Calculated properties

At the r2SCAN+D3(BJ) level, Cs2AuAs (Cmcm) shows a harmonic mean of the directional hole effective masses of 0.955 m₀.
At the PBEsol+DMFT level, Ag2Cu2O3 (I41/amd) (at 6 GPa) shows a max. long-lived d moment (PM state) of 0.815 μ_B and a largest instantaneous d-electron local moment of 0.934 μ_B.
According to rev-vdW-DF2, CrPTe3 (C2/m) (-1% biaxial strain in the (001) plane) has a total magnetic moment per atom of 0.55 μB per atom.
At the r2SCAN level, anti-CdI2-type Ti2O (P-3m1) (+1% uniaxial strain along [0001], other dimensions held) shows a density of states N(E) averaged over approximately EF ± 0.2 eV of 0.335 states/eV per atom, a ⟨vF⟩ of 4.141 10⁵ m/s, a total energy per atom referenced to zero strain of 1.305 meV atom⁻¹ and a tension-positive uniaxial stress of 3.670 GPa.